{"compound": "AlCo4Mn3", "space_group": "No. 139", "system": "(101) surface plane, top layer half a layer of Al, then Co", "method": "DFT (r2SCAN)", "shift of the outer Al atoms toward the vacuum, relative to the slab midplane [Å]": -0.09}